Calculated properties

Within revPBE, Pb2ZrSnO6 in R3m, rhombohedral is found to have a volume per atom of 15 A^3/atom.